First-principles data

formula  system  method  remark  result
an O vacancy near the interface of amorphous Al2O3 on amorphous InGaZnO4  1.4 Å into the amorphous Al2O3 from interface 2, at a site bonded to 3 Al  HSE06  one site in one model; a metastable level; this method missed its lab check  E(+1/0) − EV, with EV of amorphous InGaZnO4 2.61 eV; energy from the +1/0 transition level up to the amorphous InGaZnO4 CBM 0.01 eV; E(+1/0) − EV, with EV of amorphous Al2O3 2.43 eV; energy from the +1/0 transition level up to the amorphous Al2O3 CBM 3.01 eV
interstitial H atom in the vicinity of the a-HfO2/a-InGaZnO4 interface  1.0 Å from interface 2 in a-InGaZnO4, bonded to 1 O for q = +1 and to 1 Hf + 2 Zn for q = -1  HSE06  one site in one model; one charge is only metastable; this method missed its lab check  E(+1/-1) − EV, with EV of amorphous InGaZnO4 4.08 eV; energy from the +1/-1 transition level up to the amorphous InGaZnO4 CBM -1.46 eV; E(+1/-1) − EV, with EV of amorphous HfO2 3.55 eV; energy from the +1/-1 transition level up to the amorphous HfO2 CBM 2.01 eV
oxygen vacancy near the a-SiO2/a-InGaZnO4 interface  1.6 Å from interface 1 in a-SiO2, coordinated by 2 Si and 1 Zn  HISS  one site in one model; one charge is only metastable; a nearby site is lower; a lower state of another sort isn't counted; the same calculation in HSE06 missed its lab check  E(+2/+1) − EV, with EV of amorphous InGaZnO4 5.76 eV